DFT results

r2SCAN+D3(BJ) run on InPS3 (space group Cmc21) (remark: without LO-TO splitting) finished: ω_max(Γ) = 442 cm-1
DFT (r2SCAN) run on Y2Co2In (space group Immm) finished: magnetic moment per atom = 0.39 μ_B/atom